VPtS2Se2 [C2/m] (+3% [001] uniaxial strain) was studied in PBE+D3(BJ), where its average DOS within approximately ±0.2 eV of the Fermi level equals 0.392 states/eV per atom, its spin polarization near E_F equals 59.43 %, its highest spin magnetic moment among all atomic sites equals 1.134 μB, its E_strain equals 4.898 meV/atom and its axial stress under uniaxial loading (tensile positive) equals 2.815 GPa.
TiGeO4 [P2_1/c] (-4.5% [100] uniaxial strain) was studied in LDA, where its calculated band gap equals 1.58 eV.
Within PBE, a 2D sheet of ordered Bi2Se0.5Te2.5 (remark: doubtful) is found to have an electron affinity of 4.69 eV.
cubic Sc2O3 [Ia-3] was studied in PBE0, where its calculated min. direct gap equals 6.409 eV. In experiments on it, the band gap is 6.0 eV (approximate).